Computed values

Calculations on triethylaluminium adsorbed on a full inhibitor layer of (dimethylamino)trimethylsilane (bound by SiMe3(NMe2) + H* → SiC3H9* + C2H7N; 2.8 per nm²), less one molecule per cell, on amorphous SiO2 with 4.1 OH per nm² (1.45 nm² cell) with transition-state theory on optB88-vdW//r2SCAN+rVV10 (remark: not checked against measurements; one patch of a glass that a learned potential made; the slab has a lower form; with estimated vibrations) yield an Arrhenius activation energy of molecular desorption at 250 °C of 1.15 eV, a log10 k_des (k_des in s⁻¹) for desorption of the intact molecule at 150 °C of 5.7, a log10 k_des (k_des in s⁻¹) for desorption of the intact molecule at 250 °C of 8.4 and a log10 k_des (k_des in s⁻¹) for desorption of the intact molecule at 350 °C of 10.1.

Calculations on bis(ethylcyclopentadienyl)ruthenium adsorbed on a full inhibitor layer of benzotriazole (bound by benzotriazole → C6H5N3*; 1.9 per nm²) on clean Ru(0001) (1.57 nm² cell) with transition-state theory on r2SCAN+rVV10 (remark: not checked against measurements; with estimated vibrations) yield an Arrhenius activation energy of molecular desorption at 250 °C of 1.04 eV, a log10(ν_des / s⁻¹) for desorption of the intact molecule at 250 °C of 18.2, a log10 k_des (k_des in s⁻¹) for desorption of the intact molecule at 150 °C of 5.9, a log10 k_des (k_des in s⁻¹) for desorption of the intact molecule at 250 °C of 8.3 and a log10 k_des (k_des in s⁻¹) for desorption of the intact molecule at 350 °C of 9.8.

Calculations on (cyclopentadienyl)tris(dimethylamido)zirconium adsorbed on amorphous Si3N4 with 4.3 NH2 and 4.3 NH per nm² (1.16 nm² cell) with transition-state theory on optB88-vdW//r2SCAN+rVV10 (remark: not checked against measurements; one patch of a glass that a learned potential made; the slab has a lower form) yield an Arrhenius activation energy of molecular desorption at 250 °C of 1.18 eV, a log10 k_des (k_des in s⁻¹) for desorption of the intact molecule at 150 °C of 4.9, a log10 k_des (k_des in s⁻¹) for desorption of the intact molecule at 250 °C of 7.7, a log10 k_des (k_des in s⁻¹) for desorption of the intact molecule at 350 °C of 9.5 and a log10 k_des (k_des in s⁻¹) for desorption of the intact molecule at 450 °C of 10.8.

Calculations on trichloro(cyclopentadienyl)hafnium adsorbed on a full inhibitor layer of (dimethylamino)trimethylsilane (bound by SiMe3(NMe2) + H* → SiC3H9* + C2H7N; 2.5 per nm²) on amorphous HfO2 film surface with an areal OH density of 6.7/nm² (1.19 nm² cell) with transition-state theory on ωB97M-V//r2SCAN+rVV10 (remark: not checked against measurements; one patch of a glass that a learned potential made; with estimated vibrations) yield an Arrhenius activation energy of molecular desorption at 250 °C of 0.76 eV, a log10 k_des (k_des in s⁻¹) for desorption of the intact molecule at 150 °C of 8.6, a log10 k_des (k_des in s⁻¹) for desorption of the intact molecule at 250 °C of 10.4 and a log10 k_des (k_des in s⁻¹) for desorption of the intact molecule at 350 °C of 11.6.

With transition-state theory on HSE06-D3(BJ)//r2SCAN+rVV10, we obtain for RuO4 adsorbed on amorphous Al2O3 with 7.2 OH per nm² (1.11 nm² cell) (remark: not checked against measurements; includes a surface proton's move; one patch of a glass that a learned potential made; the slab has a lower form) an Arrhenius activation energy of molecular desorption at 250 °C of 0.79 eV, a log10 k_des (k_des in s⁻¹) for desorption of the intact molecule at 150 °C of 6.5, a log10 k_des (k_des in s⁻¹) for desorption of the intact molecule at 250 °C of 8.3, a log10 k_des (k_des in s⁻¹) for desorption of the intact molecule at 350 °C of 9.5 and a log10 k_des (k_des in s⁻¹) for desorption of the intact molecule at 450 °C of 10.4.